Simulation summary

InAlTe3 (space group Cc)
functional: r2SCAN+SOC
average electron effective mass: 0.27 m_e

trigonal Al2Tl2SSe3 (space group P3m1, No. 156)
functional: PET-OMat-S (machine-learned potential)
volume: 23.6 Å³/atom

rhombohedral Al4NAs2P (space group R3m, No. 160)
functional: HSE
elastic modulus C13: 51.11 GPa
elastic modulus C33: 207.5 GPa
elastic modulus C44: 40.41 GPa
Poisson's ratio ν_H in the Hill approximation: 0.346
empirical Vickers hardness estimate: 4.799 GPa
longitudinal acoustic velocity (polycrystalline average): 6.365 km/s

trigonal CsLiCdS2 (space group P3m1, No. 156)
functional: GGA-PBEsol
m_h* (harmonic average over directions): 0.679 m_e
Hill shear modulus: 19.46 GPa
Young's modulus E in the Hill approximation: 49.34 GPa
elastic modulus C11: 59.61 GPa
elastic modulus C12: 23.13 GPa